Computed values

## gaseous CoCp(CO)(SMe2)⁻, doublet, in loosely held pieces, anion of: carbonyl(cyclopentadienyl)(dimethyl sulfide)cobalt
ωB97X-D3(BJ) results
Hirshfeld charge q(Co): -0.07 e
Hirshfeld Nα − Nβ for the Co atom: 1.31